Computed values

| compound | symmetry | theory | electron effective mass m* [m₀] |
|---|---|---|---|
| Li3SbS4 | I-43m, cubic | AM05 | 1.04 |